DFT results

compound; functional; result
BP(110)/cubic ZrO2(111) junction; r²SCAN+rVV10; "interfacial work of separation 1.58 J m-2; shortest film–substrate distance 1.44 Å; dipole potential step across the interface 1.48 eV"
P21 HfZrO4(10-2) [ferroelectric hafnia (210)] on P63mc GaN(11-20); r²SCAN+rVV10; "interfacial work of separation 1.63 J m-2; shortest film–substrate distance 1.91 Å; dipole potential step across the interface -0.364 eV"
Ru(10-11)/Cu(100) junction, fit 3; r²SCAN+rVV10; "interfacial work of separation 4.30 J m-2; shortest film–substrate distance 2.50 Å; contact potential difference V_CPD 0.441 eV"
I41/amd Sn(110) on Pm-3m ScPd3(100), fit 2; r²SCAN+rVV10; "interfacial work of separation 3.03 J m-2; shortest film–substrate distance 2.62 Å; contact potential difference V_CPD -0.243 eV"